Calculated properties

Task: estimate the PBEsol result for SnMn2Sr2Ge (Imma) (remark: not the ground state).
Answer: density of states within about 0.4 eV of the Fermi level 0.838 states/eV per atom, spin polarisation near the Fermi level -18.63 %, shear modulus (Hill average) 23.67 GPa, Young's modulus (Hill average) 59.46 GPa, highest zone-centre vibration of the computed cell 219.1 cm⁻¹ and largest spin moment on one atom 3.390 μB

Q: What does r2SCAN+rVV10 give for SrPt2Al9 (P6/mmm) (on the lattice of SrCo2Al9)?
A: The density of states within about 0.4 eV of the Fermi level is 0.327 states/eV per atom.

Task: estimate the r2SCAN+SOC result for Mg6IrRh2Cu3 (C2/m) (at 3 GPa).
Answer: density of states within about 0.4 eV of the Fermi level 0.314 states/eV per atom

Task: estimate the PBEsol result for AgSrI5Br (P1).
Answer: density of states within about 0.4 eV of the Fermi level 0.387 states/eV per atom, shear modulus (Hill average) 4.28 GPa, Young's modulus (Hill average) 11.17 GPa, highest zone-centre vibration of the computed cell 164.9 cm⁻¹, energy of mixing from SrAgBr6 and SrAgI6 in the P-1 structure 12.34 meV/atom and Poisson's ratio (Hill average) 0.306

Q: What does r2SCAN give for Ag5Ge (Amm2)?
A: The density of states within about 0.4 eV of the Fermi level is 0.320 states/eV per atom and the highest zone-centre vibration of the computed cell is 163.2 cm⁻¹.

Q: What does PBEsol give for Zn4OTe3 (P-43m)?
A: The density of states within about 0.4 eV of the Fermi level is 0.304 states/eV per atom.

Task: estimate the r2SCAN result for ScTiRh4Ge4 (Cmmm).
Answer: density of states within about 0.4 eV of the Fermi level 0.551 states/eV per atom, highest zone-centre vibration of the computed cell 333.3 cm⁻¹ and energy of mixing from ScRh2Ge2 and TiRh2Ge2 in the I4/mmm structure 2.009 meV/atom

Task: estimate the PBEsol result for TiWHfN3 (P-3m1) (using the HfZrTiN3 cell parameters).
Answer: density of states within about 0.4 eV of the Fermi level 0.490 states/eV per atom

Q: What does HSE06 give for AgAuCaGe2 (F222)?
A: The density of states within about 0.4 eV of the Fermi level is 0.260 states/eV per atom.

Task: estimate the PBEsol result for Nb4Ta3TiSi4 (C2/m).
Answer: density of states within about 0.4 eV of the Fermi level 0.588 states/eV per atom, shear modulus (Hill average) 70.36 GPa, Young's modulus (Hill average) 188.0 GPa, highest zone-centre vibration of the computed cell 402.1 cm⁻¹, Poisson's ratio (Hill average) 0.336 and longitudinal speed of sound in a polycrystal 5.562 km/s

Q: What does AM05 give for CaSrSb4 (P-1) (+1% equibiaxial strain in (001), other strain components zero)?
A: The density of states within about 0.4 eV of the Fermi level is 0.318 states/eV per atom.

Task: estimate the r2SCAN result for Co3ScB2 (P6/mmm).
Answer: density of states within about 0.4 eV of the Fermi level 0.559 states/eV per atom and highest zone-centre vibration of the computed cell 721.0 cm⁻¹

Task: estimate the r2SCAN result for Ir2Ti6TaHf3 (R3m).
Answer: density of states within about 0.4 eV of the Fermi level 1.091 states/eV per atom, highest zone-centre vibration of the computed cell 374.8 cm⁻¹ and energy of mixing from Ta2Ti3Ir and Hf2Ti3Ir in the R-3m structure 1.354 meV/atom

Q: What does r2SCAN give for NiScGe (Pnma)?
A: The density of states within about 0.4 eV of the Fermi level is 0.460 states/eV per atom.

Task: estimate the PBEsol result for VCsTe2 (C2/c).
Answer: density of states within about 0.4 eV of the Fermi level 0.711 states/eV per atom, spin polarisation near the Fermi level -1.01 % and largest spin moment on one atom 0.553 μB

Task: estimate the AM05 result for ZnLiPd6Pt4 (I4/mmm).
Answer: density of states within about 0.4 eV of the Fermi level 1.159 states/eV per atom

Task: estimate the rev-vdW-DF2 result for Zn2Pd3Cd3 (Immm).
Answer: density of states within about 0.4 eV of the Fermi level 0.282 states/eV per atom

Task: estimate the r2SCAN+rVV10 result for Zn3Ag3Pd2CoSc3 (Imm2).
Answer: density of states within about 0.4 eV of the Fermi level 0.499 states/eV per atom, spin polarisation near the Fermi level 0.74 % and largest spin moment on one atom 1.675 μB

Task: estimate the rVV10 result for Nb3VSe2 (P4mm).
Answer: density of states within about 0.4 eV of the Fermi level 0.663 states/eV per atom and highest zone-centre vibration of the computed cell 284.0 cm⁻¹

Task: estimate the TM result for TaRu (Cmmm).
Answer: density of states within about 0.4 eV of the Fermi level 0.829 states/eV per atom

Q: What does HSE06 give for WNb3O8 (Pm-3m)?
A: The density of states within about 0.4 eV of the Fermi level is 0.729 states/eV per atom.

Q: What does optB86b-vdW give for WZrN2 (P-6)?
A: The density of states within about 0.4 eV of the Fermi level is 0.177 states/eV per atom.

Q: What does LDA give for WNb3S8 (R-3m)?
A: The density of states within about 0.4 eV of the Fermi level is 0.508 states/eV per atom.

Task: estimate the rVV10 result for Pd2Ni2W (Cm).
Answer: density of states within about 0.4 eV of the Fermi level 0.885 states/eV per atom